DFT results

When maricite-type AgMnVO4 is calculated with derived from Berry phases for the Born charges (r2SCAN+U), the largest principal Born effective charge of V is 4.32 e.
When SnVO4 (I4_1md) is calculated with derived from Berry phases for the Born charges (r2SCAN+U), the largest principal Born effective charge of V is 7.61 e.
When Mg3VO4 (Pm-3m) is calculated with derived from Berry phases for the Born charges (r2SCAN+U), the largest principal Born effective charge of V is 1.81 e.
We ran derived from Berry phases for the Born charges (r2SCAN) on SrV4O9 (P4/n) and found that its largest principal Born effective charge of V is 3.70 e.